RhIn<sub>0.25</sub>Mn<sub>0.75</sub> (Pm-3m), random mixed crystal
functional: r2SCAN
mean nearest-neighbour Rh–In distance: 2.71 Å
mean nearest-neighbour Rh–Mn distance: 2.66 Å

Co<sub>2</sub>Fe<sub>0.5</sub>Ti<sub>0.5</sub>Ga (Fm-3m), random mixed crystal
functional: r2SCAN
mean nearest-neighbour Co–Fe distance: 2.47 Å
mean nearest-neighbour Co–Ti distance: 2.50 Å

orthorhombic Ta<sub>2</sub>Bi<sub>2</sub>CaO<sub>9</sub>, Sn on the Bi site
functional: r2SCAN with HSE06 band edges
(+/-) CTL above the VBM: 2.47 eV
(+/-) CTL below the CBM: 1.78 eV

AlGa<sub>2</sub>Ag<sub>3</sub>Se<sub>6</sub> (I-4), (105) facet, top layer Ag, then Se, Ag, GaSe, Se, GaSe, Ag, Se, Ag and AlSe, from the bulk band edges
functional: r2SCAN
electron affinity (EA): 4.55 eV

ZnGaInO<sub>4</sub> (P2/m), Mg on the Zn site paired with a Zn-on-Ga antisite defect, chemically ordered alloy
functional: HSE06
remark: shallow levels aren't counted
upper limit of the stable charge-state range: 0 e
lowest stable charge state: -1 e

PdN<sub>2</sub>O<sub>6</sub> (P2<sub>1</sub>/c), O-site vacancy, Wyck. 4e, frac. coords [0.33, 0.19, 0.96]
functional: r2SCAN+rVV10 with HSE06 band edges
number of unpaired electrons (q = 0): 0.00
number of unpaired electrons (q = -1): 1

La<sub>3</sub>ONS<sub>2</sub> (C2/m), La-site vacancy, Wyckoff 4i, x = 0.2, y = 0, z = 0.67, growth conditions giving the defect its lowest formation energy
functional: r2SCAN with HSE06 band edges
formation energy at the VBM for charge state +3: 2.98 eV
formation energy at the VBM for charge state +2: 3.56 eV
formation energy at the VBM for charge state +1: 4.45 eV
formation energy at the VBM for charge state 0: 5.57 eV
formation energy at the VBM for charge state -2: 8.49 eV
formation energy at the VBM for charge state -3: 9.88 eV

GaSe<sub>2</sub> (P1), Cl on the Se site, Wyckoff position 1a at (0.5, 0.89, 0.24), chemical potentials most favourable to the defect
functional: r2SCAN+rVV10 with HSE06 band edges
formation energy at the VBM for charge state +1: 0.34 eV
formation energy at the VBM for charge state 0: 1.38 eV
formation energy at the VBM for charge state -1: 1.95 eV

GeMoO<sub>4</sub> (I4<sub>1</sub>md)
functional: r2SCAN
E<sub>f</sub>: -1.88 eV per atom

In2UI4Cl2 (C2/m)
functional: r2SCAN+rVV10
magnitude of the U spin magnetic moment with spin-orbit coupling: 1.77 μB
total spin magnetization with SOC: 1.91 μB per formula unit

ordered Hf<sub>0.5</sub>Zr<sub>0.5</sub>O<sub>2</sub> (Pc), Sr on the Hf site paired with Y on the Zr site, chemically ordered alloy
functional: HSE06
remark: the host may rearrange around Sr_Hf–Y_Zr(+1); the host may rearrange around Sr_Hf–Y_Zr(0)
(+/0) CTL above the VBM: 0.67 eV
(+/0) CTL below the CBM: 4.91 eV

Ba<sub>2</sub>As<sub>2</sub>S<sub>5</sub> (Pca2<sub>1</sub>), (100) facet, top layer S (out of AsS), then As (out of AsS), S, S, Ba<sub>2</sub>S, As<sub>2</sub>S, S, Ba<sub>2</sub>S, S, S, AsS, AsS, S, S, Ba<sub>2</sub>S, S, As<sub>2</sub>S, Ba<sub>2</sub>S, S, S, AsS, AsS and S, from the bulk band edges
functional: HSE06
valence band maximum below the vacuum level: 5.66 eV